First-principles data

Q: What does MACE-MPA-0+D3(BJ) (machine-learned potential) give for monoclinic Ba$_{2}$BiNbO$_{6}$ in C2/m?
A: The bulk modulus is 130 GPa.